Computed values

At the DFT-r2SCAN level, La2Cu7Al3 intermetallic (P2/m, No. 10) shows a cell volume per atom of 16.5 Å^3/atom.

According to DFT-r2SCAN, a neutral vacancy on the Sr sublattice in Sr2Ag2Sn intermetallic (C2/c, No. 15) has a net magnetic moment of the vacancy supercell relative to the pristine supercell of 0.00 Bohr magnetons.

According to r2SCAN+U+rVV10, the (100) surface of Mn3Ga2O8 (C2/m) has a surface energy of 1.34 J m-2.

According to r2SCAN+U+rVV10, Mn3In2Cl8 (R-3m) has a cell volume per atom of 27.3 Å^3/atom.

At the a search for surface states (r2SCAN+rVV10) level, Mg2Cd3Se5 (magnesium cadmium selenide) (I-4m2, No. 119) (remark: may differ on a face or cut of like energy) shows a surface band gap (semilocal DFT) of 1.69 eV.

According to DFT-r2SCAN, NbP (niobium phosphide) (I4_1md, No. 109) has a shear modulus G of 117 GPa and a tensile modulus of 292 GPa.

According to r2SCAN+rVV10, rock salt CaSe has a net magnetization of 0.00 Bohr magnetons per atom.

According to DFT-r2SCAN, SrMg2Au4 intermetallic (I4/mmm, No. 139) has a net magnetization of 0.00 Bohr magnetons per atom.

According to DFT-r2SCAN, HgCd2Te3 (mercury cadmium telluride) (P3m1, No. 156) has a formation energy of -0.44 eV atom⁻¹.

According to Boltzmann equation in PET-OMat, on a structure that the potential relaxed and DFT didn't, La3Re2O10 (lanthanum rhenium oxide) (C2/m, No. 12) (temperature: 300) (remark: without scattering by spins) has an average lattice thermal conductivity at room temperature from the Boltzmann transport equation with a machine-learned potential of 2.09 W/(m K), a lattice thermal conductivity along the most conductive direction at room temperature from the Boltzmann transport equation with a machine-learned potential of 2.40 W/(m K), a lattice thermal conductivity along the least conductive direction at room temperature (BTE, machine-learned potential) of 1.66 W/(m K), a lattice thermal conductivity anisotropy ratio κ_max/κ_min at room temperature (BTE, machine-learned potential) of 1.45, an orientation-averaged phonon thermal conductivity at room temperature excluding phonon-isotope scattering (BTE with MLIP force constants) of 2.09 W/(m K) and a phonon thermal conductivity along a at room temperature from the BTE with MLIP force constants of 2.14 W/(m K).

According to r2SCAN+rVV10, CaLaZn4 intermetallic (Imm2, No. 44) has a formation energy of -0.35 eV atom⁻¹.

At the DFT-r2SCAN level, Hf2CN (R-3m) shows an incompressibility of 259 GPa.